Within transition-state theory with Eckart tunneling on PW6B95-D3(BJ)//ωB97X-D3(BJ), the gas-phase ligand exchange Ir(acac)(CO)2 + Al(C2H5)3 → Ir(C2H5)(CO)2 + Al(C2H5)2(acac) (acac: acetylacetonate) (remark: not checked against measurements; overstated, as the saddle lies below the reactants) is found to have a log10(k∞/cm³ molecule⁻¹ s⁻¹) at 100 °C of -15.5, a log10(k∞/cm³ molecule⁻¹ s⁻¹) at 200 °C of -15.8, a log10(k∞/cm³ molecule⁻¹ s⁻¹) at 300 °C of -15.9 and a log10(k∞/cm³ molecule⁻¹ s⁻¹) at 400 °C of -15.9.

Within transition-state theory with Eckart tunneling on PBE0-D3(BJ)//ωB97X-D3(BJ), the gas-phase reaction HF + SiH(OSiH3)3 → H2 + SiF(OSiH3)3 (second reactant: a molecular model of a hydride; surface modeled: silica) (remark: not checked against measurements) is found to have a log10(k∞/cm³ molecule⁻¹ s⁻¹) at 100 °C of -28.6, a log10(k∞/cm³ molecule⁻¹ s⁻¹) at 200 °C of -25.3, a log10(k∞/cm³ molecule⁻¹ s⁻¹) at 300 °C of -23.1 and a log10(k∞/cm³ molecule⁻¹ s⁻¹) at 400 °C of -21.5.

the gas-phase addition RuOF4 + H2O → Ru(OH)2F4 was studied in transition-state theory with Eckart tunneling on ωB97M-V//ωB97X-D3(BJ) (remark: not checked against measurements; spin-contaminated; needs a change of spin, so may be far slower; may be far slower at low pressure), where its log10(k∞/cm³ molecule⁻¹ s⁻¹) at 100 °C on the triplet surface equals -28.1, its log10(k∞/cm³ molecule⁻¹ s⁻¹) at 200 °C on the triplet surface equals -24.8, its log10(k∞/cm³ molecule⁻¹ s⁻¹) at 300 °C on the triplet surface equals -22.5 and its log10(k∞/cm³ molecule⁻¹ s⁻¹) at 400 °C on the triplet surface equals -20.9.

Within transition-state theory with Eckart tunneling on r2SCAN-D4//ωB97X-D3(BJ) (ωB97X-V for some structures), the gas-phase reaction Ru(C6H6) + C6H5OH → RuH(OC6H5)(C6H6) (second reactant: a molecular model of a phenolic hydroxyl; surface modeled: an oxidised carbon mask, or a resist) (remark: not checked against measurements; another of the model's groups binds in the highest saddle, which may lie too low; needs a change of spin, so may be far slower; overstated, as the saddle lies below the reactants) is found to have a log10 of the HPL rate coefficient (cm³ molecule⁻¹ s⁻¹) on the singlet PES at 100 °C of -9.6, a log10 of the HPL rate coefficient (cm³ molecule⁻¹ s⁻¹) on the singlet PES at 200 °C of -9.5, a log10 of the HPL rate coefficient (cm³ molecule⁻¹ s⁻¹) on the singlet PES at 300 °C of -9.5 and a log10 of the HPL rate coefficient (cm³ molecule⁻¹ s⁻¹) on the singlet PES at 400 °C of -9.6.

the homogeneous gas-phase protolytic reaction between SiH2Cl2 and HI producing SiH2ClI and HCl was studied in transition-state theory with Eckart tunneling on r2SCAN-D4//ωB97X-D3(BJ) (remark: the same calculation in ωB97M-V missed its lab check on rates), where its log10(k∞/cm³ molecule⁻¹ s⁻¹) at 100 °C equals -32.7, its log10(k∞/cm³ molecule⁻¹ s⁻¹) at 200 °C equals -28.5, its log10(k∞/cm³ molecule⁻¹ s⁻¹) at 300 °C equals -25.7 and its log10(k∞/cm³ molecule⁻¹ s⁻¹) at 400 °C equals -23.7.

Within transition-state theory with Eckart tunneling on PBE0-D3(BJ)//ωB97X-D3(BJ), the gas-phase ligand exchange Al(CH3CH(CH3)O)(CH3)2 + Si2H6 → AlH(CH3CH(CH3)O)(CH3) + CH3SiH2SiH3 (remark: not checked against measurements) is found to have a log10(k∞/cm³ molecule⁻¹ s⁻¹) at 100 °C of -28.7, a log10(k∞/cm³ molecule⁻¹ s⁻¹) at 200 °C of -26.1, a log10(k∞/cm³ molecule⁻¹ s⁻¹) at 300 °C of -24.3 and a log10(k∞/cm³ molecule⁻¹ s⁻¹) at 400 °C of -23.1.

gas-phase ligand exchange between Ga(CH3)3 and SiH(CH3)3 to form GaH(CH3)2 and Si(CH3)4 was studied in transition-state theory with Eckart tunneling on ωB97M-V//ωB97X-D3(BJ) (remark: not checked against measurements), where its log10(k∞/cm³ molecule⁻¹ s⁻¹) at 100 °C equals -32.3, its log10(k∞/cm³ molecule⁻¹ s⁻¹) at 200 °C equals -28.8, its log10(k∞/cm³ molecule⁻¹ s⁻¹) at 300 °C equals -26.4 and its log10(k∞/cm³ molecule⁻¹ s⁻¹) at 400 °C equals -24.7.

Within transition-state theory with Eckart tunneling on PW6B95-D3(BJ)//ωB97X-D3(BJ), the reaction InF3(g) + SiH4(g) → In(SiH3)F2(g) + HF(g) (remark: not checked against measurements) is found to have a log10(k∞/cm³ molecule⁻¹ s⁻¹) at 100 °C of -23.6, a log10(k∞/cm³ molecule⁻¹ s⁻¹) at 200 °C of -21.2, a log10(k∞/cm³ molecule⁻¹ s⁻¹) at 300 °C of -19.6 and a log10(k∞/cm³ molecule⁻¹ s⁻¹) at 400 °C of -18.5.

Within transition-state theory with Eckart tunneling on r2SCAN-D4//ωB97X-D3(BJ), the gas-phase abstraction HfCl4 + SiH3 → HfCl3 + SiH3Cl (remark: not checked against measurements; strong spin-orbit coupling is left out) is found to have a log10(k∞/cm³ molecule⁻¹ s⁻¹) at 100 °C of -19.0, a log10(k∞/cm³ molecule⁻¹ s⁻¹) at 200 °C of -17.7, a log10(k∞/cm³ molecule⁻¹ s⁻¹) at 300 °C of -16.9 and a log10(k∞/cm³ molecule⁻¹ s⁻¹) at 400 °C of -16.3.

Within transition-state theory with Eckart tunneling on ωB97M-V//ωB97X-D3(BJ), the gas-phase abstraction PtCl2(CO)2 + SiH3 → PtCl(CO)2 + SiH3Cl (remark: not checked against measurements; in ωB97M-V at 300 °C it's limited by collisions, so only an upper bound; overstated, as the saddle lies below the reactants; strong spin-orbit coupling is left out) is found to have a log10(k∞/cm³ molecule⁻¹ s⁻¹) at 100 °C of -9.4, a log10(k∞/cm³ molecule⁻¹ s⁻¹) at 200 °C of -9.3, a log10(k∞/cm³ molecule⁻¹ s⁻¹) at 300 °C of -9.3 and a log10(k∞/cm³ molecule⁻¹ s⁻¹) at 400 °C of -9.4.

the gas-phase oxidative addition Cu(hfac) + Si2H6 → Cu(SiH3)2(hfac) (hfac: hexafluoroacetylacetonate) was studied in transition-state theory with Eckart tunneling on PW6B95-D3(BJ)//ωB97X-D3(BJ) (remark: the same calculation in ωB97M-V missed its lab check on rates; in ωB97M-V at 300 °C it's limited by collisions, so only an upper bound; overstated, as the saddle lies below the reactants; may be far slower at low pressure), where its log10(k∞/cm³ molecule⁻¹ s⁻¹) at 100 °C equals -9.5, its log10(k∞/cm³ molecule⁻¹ s⁻¹) at 200 °C equals -9.5, its log10(k∞/cm³ molecule⁻¹ s⁻¹) at 300 °C equals -9.4 and its log10(k∞/cm³ molecule⁻¹ s⁻¹) at 400 °C equals -9.4.

the gas-phase ligand exchange TaBr5 + SiH2Cl2 → TaBr4Cl + SiH2BrCl was studied in transition-state theory with Eckart tunneling on PBE0-D3(BJ)//ωB97X-D3(BJ) (remark: not checked against measurements), where its log10(k∞/cm³ molecule⁻¹ s⁻¹) at 100 °C equals -23.7, its log10(k∞/cm³ molecule⁻¹ s⁻¹) at 200 °C equals -21.9, its log10(k∞/cm³ molecule⁻¹ s⁻¹) at 300 °C equals -20.7 and its log10(k∞/cm³ molecule⁻¹ s⁻¹) at 400 °C equals -19.8.

Within transition-state theory with Eckart tunneling on PBE0-D3(BJ)//ωB97X-D3(BJ), the gas-phase ligand exchange SiH3N(CH3)2 + Al(CH3)3 → SiH3CH3 + Al(N(CH3)2)(CH3)2 (remark: not checked against measurements; overstated, as the saddle lies below the reactants) is found to have a log10(k∞/cm³ molecule⁻¹ s⁻¹) at 100 °C of -17.1, a log10(k∞/cm³ molecule⁻¹ s⁻¹) at 200 °C of -16.9, a log10(k∞/cm³ molecule⁻¹ s⁻¹) at 300 °C of -16.7 and a log10(k∞/cm³ molecule⁻¹ s⁻¹) at 400 °C of -16.6.

the gas-phase reaction Al(CH3)3 + HOSiH2OSiH2OH → Al(OSiH2OSiH2OH)(CH3)2 + CH4 (path: proton relay through the neighboring OH; second reactant: a molecular model of a pair of neighbouring silanols; surface modeled: silica) was studied in transition-state theory with Eckart tunneling on r2SCAN-D4//ωB97X-D3(BJ) (remark: not checked against measurements; the direct proton transfer may be lower; overstated, as the saddle lies below the reactants), where its log10(k∞/cm³ molecule⁻¹ s⁻¹) at 100 °C equals -9.8, its log10(k∞/cm³ molecule⁻¹ s⁻¹) at 200 °C equals -10.9, its log10(k∞/cm³ molecule⁻¹ s⁻¹) at 300 °C equals -11.6 and its log10(k∞/cm³ molecule⁻¹ s⁻¹) at 400 °C equals -12.2.

the reaction Al(CH3)2Cl(g) + SiHCl3(g) → Al(SiCl3)(CH3)2(g) + HCl(g) was studied in transition-state theory with Eckart tunneling on CCSD(T)//ωB97X-D3(BJ) (remark: not checked against measurements), where its log10(k∞/cm³ molecule⁻¹ s⁻¹) at 100 °C equals -38.4, its log10(k∞/cm³ molecule⁻¹ s⁻¹) at 200 °C equals -33.4, its log10(k∞/cm³ molecule⁻¹ s⁻¹) at 300 °C equals -30.1 and its log10(k∞/cm³ molecule⁻¹ s⁻¹) at 400 °C equals -27.8.

Within transition-state theory with Eckart tunneling on ωB97M-V//ωB97X-D3(BJ), the gas-phase silylation Rh(acac)3 + SiH4 → Rh(SiH3)(acac)2 + Hacac (Hacac: acetylacetone (enol), acac: acetylacetonate) (remark: not checked against measurements; part of the path wasn't followed, so the barrier may be higher) is found to have a log10(k∞/cm³ molecule⁻¹ s⁻¹) at 100 °C of -30.2, a log10(k∞/cm³ molecule⁻¹ s⁻¹) at 200 °C of -26.5, a log10(k∞/cm³ molecule⁻¹ s⁻¹) at 300 °C of -24.0 and a log10(k∞/cm³ molecule⁻¹ s⁻¹) at 400 °C of -22.3.

Within transition-state theory with Eckart tunneling on r2SCAN-D4//ωB97X-D3(BJ), the gas-phase reaction RuO4 + HOSiH2OSiH2OH → RuO3(OSiH2OSiH2OH)(OH) (path: proton relay through the neighboring OH; second reactant: a molecular model of a pair of neighbouring silanols; surface modeled: silica) (remark: not checked against measurements; the direct proton transfer may be lower) is found to have a log10(k∞/cm³ molecule⁻¹ s⁻¹) at 100 °C of -30.1, a log10(k∞/cm³ molecule⁻¹ s⁻¹) at 200 °C of -27.1, a log10(k∞/cm³ molecule⁻¹ s⁻¹) at 300 °C of -25.2 and a log10(k∞/cm³ molecule⁻¹ s⁻¹) at 400 °C of -23.8.

Within transition-state theory with Eckart tunneling on CCSD(T)//ωB97X-D3(BJ), the gas-phase insertion SiHCl3 + SiH2 → SiH3SiCl3 (remark: the same calculation in ωB97M-V missed its lab check on rates; part of the path wasn't followed, so the barrier may be higher; overstated, as the saddle lies below the reactants; may be far slower at low pressure) is found to have a log10(k∞/cm³ molecule⁻¹ s⁻¹) at 100 °C of -12.0, a log10(k∞/cm³ molecule⁻¹ s⁻¹) at 200 °C of -12.2, a log10(k∞/cm³ molecule⁻¹ s⁻¹) at 300 °C of -12.4 and a log10(k∞/cm³ molecule⁻¹ s⁻¹) at 400 °C of -12.4.

the gas-phase reaction Zr(N(CH3)2)4 + Si(NH2)4 → Zr(NHSi(NH2)3)(N(CH3)2)3 + HN(CH3)2 (second reactant: a molecular model of an amino group; surface modeled: silicon nitride) was studied in transition-state theory with Eckart tunneling on PW6B95-D3(BJ)//ωB97X-D3(BJ) (remark: not checked against measurements; another of the model's groups binds in the highest saddle, which may lie too low; overstated, as the saddle lies below the reactants), where its log10(k∞/cm³ molecule⁻¹ s⁻¹) at 100 °C equals -14.2, its log10(k∞/cm³ molecule⁻¹ s⁻¹) at 200 °C equals -14.6, its log10(k∞/cm³ molecule⁻¹ s⁻¹) at 300 °C equals -14.8 and its log10(k∞/cm³ molecule⁻¹ s⁻¹) at 400 °C equals -15.0.

Within transition-state theory with Eckart tunneling on r2SCAN-D4//ωB97X-D3(BJ), the homogeneous gas-phase protolytic reaction between AlH(CH3)2 and N2H4 producing AlH(NH2NH)(CH3) and CH4 (remark: the same calculation in ωB97M-V missed its lab check on rates) is found to have a log10(k∞/cm³ molecule⁻¹ s⁻¹) at 100 °C of -14.2, a log10(k∞/cm³ molecule⁻¹ s⁻¹) at 200 °C of -14.1, a log10(k∞/cm³ molecule⁻¹ s⁻¹) at 300 °C of -14.1 and a log10(k∞/cm³ molecule⁻¹ s⁻¹) at 400 °C of -14.0.

Within transition-state theory with Eckart tunneling on r2SCAN-D4//ωB97X-D3(BJ), the gas-phase addition pathway from MoO2Br2 + BCl3 to MoO(BCl2O)Br2Cl (remark: not checked against measurements; may be far slower at low pressure) is found to have a log10(k∞/cm³ molecule⁻¹ s⁻¹) at 100 °C of -16.3, a log10(k∞/cm³ molecule⁻¹ s⁻¹) at 200 °C of -16.1, a log10(k∞/cm³ molecule⁻¹ s⁻¹) at 300 °C of -15.9 and a log10(k∞/cm³ molecule⁻¹ s⁻¹) at 400 °C of -15.8.

Within transition-state theory with Eckart tunneling on r2SCAN-D4//ωB97X-D3(BJ), the gas-phase ligand exchange SiF4 + Al(CH3)3 → SiF3CH3 + Al(CH3)2F (remark: not checked against measurements) is found to have a log10(k∞/cm³ molecule⁻¹ s⁻¹) at 100 °C of -17.6, a log10(k∞/cm³ molecule⁻¹ s⁻¹) at 200 °C of -16.9, a log10(k∞/cm³ molecule⁻¹ s⁻¹) at 300 °C of -16.4 and a log10(k∞/cm³ molecule⁻¹ s⁻¹) at 400 °C of -16.0.

the gas-phase reaction Si(CH3)2(N(CH3)2)2 + cyclo[OSiH2OSiH2] → Si(CH3)2(N(CH3)2)(OSiH2OSiH2N(CH3)2) (second reactant: a molecular model of a siloxane ring of two Si; surface modeled: silica) was studied in transition-state theory with Eckart tunneling on PW6B95-D3(BJ)//ωB97X-D3(BJ) (remark: not checked against measurements; overstated, as the saddle lies below the reactants), where its log10(k∞/cm³ molecule⁻¹ s⁻¹) at 100 °C equals -17.5, its log10(k∞/cm³ molecule⁻¹ s⁻¹) at 200 °C equals -17.2, its log10(k∞/cm³ molecule⁻¹ s⁻¹) at 300 °C equals -17.0 and its log10(k∞/cm³ molecule⁻¹ s⁻¹) at 400 °C equals -16.9.

the gas-phase ligand exchange Si(CH3)3(N(CH3)2) + SiH2Cl2 → SiCl(CH3)3 + SiH2ClN(CH3)2 was studied in transition-state theory with Eckart tunneling on r2SCAN-D4//ωB97X-D3(BJ) (remark: not checked against measurements), where its log10(k∞/cm³ molecule⁻¹ s⁻¹) at 100 °C equals -28.8, its log10(k∞/cm³ molecule⁻¹ s⁻¹) at 200 °C equals -26.2, its log10(k∞/cm³ molecule⁻¹ s⁻¹) at 300 °C equals -24.6 and its log10(k∞/cm³ molecule⁻¹ s⁻¹) at 400 °C equals -23.3.

Within transition-state theory with Eckart tunneling on ωB97M-V//ωB97X-D3(BJ), the gas-phase reaction Hf(CH3O)3Cp + cyclo[OSiH2OSiH2] → Hf(OSiH2OSiH2OCH3)(CH3O)2Cp (second reactant: a molecular model of a siloxane ring of two Si; surface modeled: silica) (remark: not checked against measurements; in ωB97M-V at 300 °C it's limited by collisions, so only an upper bound; overstated, as the saddle lies below the reactants) is found to have a log10(k∞/cm³ molecule⁻¹ s⁻¹) at 100 °C of -9.6, a log10(k∞/cm³ molecule⁻¹ s⁻¹) at 200 °C of -9.5, a log10(k∞/cm³ molecule⁻¹ s⁻¹) at 300 °C of -9.5 and a log10(k∞/cm³ molecule⁻¹ s⁻¹) at 400 °C of -9.5.

Within transition-state theory with Eckart tunneling on r2SCAN-D4//ωB97X-D3(BJ), the formation of HfCl3 and SiCl4 from HfCl4 and SiCl3 via gas-phase abstraction (remark: not checked against measurements; strong spin-orbit coupling is left out) is found to have a log10(k∞/cm³ molecule⁻¹ s⁻¹) at 100 °C of -19.3, a log10(k∞/cm³ molecule⁻¹ s⁻¹) at 200 °C of -18.4, a log10(k∞/cm³ molecule⁻¹ s⁻¹) at 300 °C of -17.7 and a log10(k∞/cm³ molecule⁻¹ s⁻¹) at 400 °C of -17.3.

Within transition-state theory with Eckart tunneling on PW6B95-D3(BJ)//ωB97X-D3(BJ), the gas-phase ligand exchange Si(CH3)4 + AlCl3 → SiCl(CH3)3 + Al(CH3)Cl2 (remark: not checked against measurements) is found to have a log10(k∞/cm³ molecule⁻¹ s⁻¹) at 100 °C of -27.9, a log10(k∞/cm³ molecule⁻¹ s⁻¹) at 200 °C of -25.0, a log10(k∞/cm³ molecule⁻¹ s⁻¹) at 300 °C of -23.2 and a log10(k∞/cm³ molecule⁻¹ s⁻¹) at 400 °C of -21.8.

the gas-phase abstraction Ru(PhEt)(chd) + OH → Ru(cyclo[C(CHCH3)CHCHCHCHCH])(chd) + H2O (PhEt: ethylbenzene, chd: 1,3-cyclohexadiene) was studied in transition-state theory with Eckart tunneling on r2SCAN-D4//ωB97X-D3(BJ) (remark: not checked against measurements; in ωB97M-V at 300 °C it's limited by collisions, so only an upper bound; overstated, as the saddle lies below the reactants; a second search found a slower path, over a saddle), where its log10(k∞/cm³ molecule⁻¹ s⁻¹) at 100 °C equals -9.3, its log10(k∞/cm³ molecule⁻¹ s⁻¹) at 200 °C equals -9.2, its log10(k∞/cm³ molecule⁻¹ s⁻¹) at 300 °C equals -9.2 and its log10(k∞/cm³ molecule⁻¹ s⁻¹) at 400 °C equals -9.1.

Within transition-state theory with Eckart tunneling on r2SCAN-D4//ωB97X-D3(BJ) (ωB97X-V for some structures), the gas-phase oxidative addition Ru(PhEt) + CH3OH → RuH(CH3O)(PhEt) (PhEt: ethylbenzene) (remark: the same calculation in ωB97M-V missed its lab check on rates; needs a change of spin, so may be far slower; may be far slower at low pressure) is found to have a log10 of the HPL rate coefficient (cm³ molecule⁻¹ s⁻¹) on the singlet PES at 100 °C of -11.2, a log10 of the HPL rate coefficient (cm³ molecule⁻¹ s⁻¹) on the singlet PES at 200 °C of -12.2, a log10 of the HPL rate coefficient (cm³ molecule⁻¹ s⁻¹) on the singlet PES at 300 °C of -12.7 and a log10 of the HPL rate coefficient (cm³ molecule⁻¹ s⁻¹) on the singlet PES at 400 °C of -13.1.

Within transition-state theory with Eckart tunneling on PBE0-D3(BJ)//ωB97X-D3(BJ), the abstraction AlH(CH3)2(g) + Cl(g) → AlH(CH2)(CH3)(g) + HCl(g) (remark: in ωB97M-V at 300 °C it's limited by collisions, so only an upper bound; overstated, as the saddle lies below the reactants; the pair may be trapped as a complex) is found to have a log10(k∞/cm³ molecule⁻¹ s⁻¹) at 100 °C of -9.3, a log10(k∞/cm³ molecule⁻¹ s⁻¹) at 200 °C of -9.3, a log10(k∞/cm³ molecule⁻¹ s⁻¹) at 300 °C of -9.2 and a log10(k∞/cm³ molecule⁻¹ s⁻¹) at 400 °C of -9.2.

the gas-phase reaction CoCp(CO) + HOSiH2OSiH2OH → CoH(OSiH2OSiH2OH)Cp(CO) (second reactant: a molecular model of a pair of neighbouring silanols; surface modeled: silica) was studied in transition-state theory with Eckart tunneling on PW6B95-D3(BJ)//ωB97X-D3(BJ) (remark: not checked against measurements; a proton relay through the neighboring OH wasn't searched, and can be far lower; needs a change of spin, so may be far slower), where its log10 of the HPL rate coefficient (cm³ molecule⁻¹ s⁻¹) on the singlet PES at 100 °C equals -29.1, its log10 of the HPL rate coefficient (cm³ molecule⁻¹ s⁻¹) on the singlet PES at 200 °C equals -26.7, its log10 of the HPL rate coefficient (cm³ molecule⁻¹ s⁻¹) on the singlet PES at 300 °C equals -25.0 and its log10 of the HPL rate coefficient (cm³ molecule⁻¹ s⁻¹) on the singlet PES at 400 °C equals -23.8.

Within transition-state theory with Eckart tunneling on CCSD(T)//ωB97X-D3(BJ), the gas-phase ligand exchange PtCl2(CO)2 + BH3 → PtHCl(CO)2 + BH2Cl (remark: not checked against measurements; overstated, as the saddle lies below the reactants; its basis overbinds saddles with such heavy atoms, so the barrier is probably too low) is found to have a log10(k∞/cm³ molecule⁻¹ s⁻¹) at 100 °C of -12.0, a log10(k∞/cm³ molecule⁻¹ s⁻¹) at 200 °C of -12.3, a log10(k∞/cm³ molecule⁻¹ s⁻¹) at 300 °C of -12.4 and a log10(k∞/cm³ molecule⁻¹ s⁻¹) at 400 °C of -12.5.